Task: estimate the GGA-PBEsol result for interfacial Zn at coincident Ru(0001)/TaN(0001) (WC type, N-terminated) (areal solute density 1/1.01 nm⁻², commensurate 16:13 surface cells, θ = 13.9°, ε(TaN) = 2.2%, 2.2%) (remark: the same calculation in r2SCAN missed its lab check; an idealized interface, with no sites tried inside the TaN; the fracture surfaces are metastable).
Answer: change in ideal work of separation per segregant atom, Rice-Wang thermodynamic model, segregant on the Ru fracture surface (negative if embrittling) -0.33 eV

Q: What does RPBE give for Bi solute atom at the Σ9 (114) symmetric tilt grain boundary about the [1-10] axis in body-centred cubic Mo (0.84 nm² per solute atom) (remark: only its sign in r2SCAN was checked against measurements)?
A: The effect of solute on work of separation, per solute atom, Rice-Wang (positive = cohesion-enhancing, negative = embrittling), ground-state solute site on either fracture surface is -2.76 eV.

Q: What does RPBE give for interfacial Sc in the Mo(110)/N-TiN(111) coincidence interface (N-terminated TiN) (areal solute density 1/0.98 nm⁻², commensurate 14:13 surface cells, θ = 0.8°, ε(TiN) = 0.2%, -2.7%) (remark: the same calculation in r2SCAN missed its lab check; an idealized interface, with no sites tried inside the TiN; the fracture surfaces are metastable)?
A: The change in ideal work of separation per segregant atom, Rice-Wang thermodynamic model, segregant on the Mo fracture surface (negative if embrittling) is 0.38 eV.

Q: What does r2SCAN meta-GGA give for Re at the coincidence interface of Cu(111) with Si-terminated 3C-SiC(111) (one solute atom per 0.72 nm², matched at 13:9 surface cells, rotated by 13.9°, SiC strained by -1.4% and -1.4%) (remark: this method missed its lab check; an idealized interface, with no sites tried inside the SiC; the conductor would break within itself first; includes a transfer of charge that parted faces wouldn't have)?
A: The solute-induced change in the work of separation per solute atom in the Rice-Wang model, solute on the SiC side after fracture (negative = embrittling) is 1.10 eV and the change in Griffith work of interfacial separation due to the solute, per unit area, solute on the SiC free surface after cleavage is 0.24 J/m2.

Q: What does GGA-PBEsol give for Mo substituting for Ti at the (113) twin boundary in C54 TiSi2 (one solute atom per 0.72 nm², with a the shortest axis and c the longest) (remark: not checked against measurements; the fracture surfaces are metastable)?
A: The effect of solute on work of separation, per solute atom, Rice-Wang (positive = cohesion-enhancing, negative = embrittling), ground-state solute site on either fracture surface is -0.11 eV.

Task: estimate the r2SCAN meta-GGA result for B at the Σ17 (530)[001] STGB in bcc W (0.88 nm² per solute atom) (remark: only its sign was checked against measurements).
Answer: effect of solute on work of separation, per solute atom, Rice-Wang (positive = cohesion-enhancing, negative = embrittling), ground-state solute site on either fracture surface -0.05 eV and change in work of separation per area, solute in the most favourable surface site on either side of the fracture -0.01 J/m2

Q: What does r2SCAN meta-GGA give for titanium at the [1-10] tilt Σ11 (332) symmetric coincidence-site-lattice grain boundary in FCC Al (1.12 nm² per solute atom) (remark: only its sign was checked against measurements; may depend on the cell's size)?
A: The solute-induced change in the work of separation per solute atom in the Rice-Wang model, solute staying where cleavage leaves it (negative = embrittling) is 0.55 eV and the change in work of separation per unit area (solute left in its as-cleaved position) is 0.08 J/m2.

Task: estimate the RPBE result for Cl at the Σ11 (113)[1-10] symmetric tilt grain boundary in fcc Au (one solute atom per 0.71 nm²) (remark: only its sign in r2SCAN was checked against measurements).
Answer: solute-induced change in the work of separation per solute atom in the Rice-Wang model, solute staying where cleavage leaves it (negative = embrittling) -1.91 eV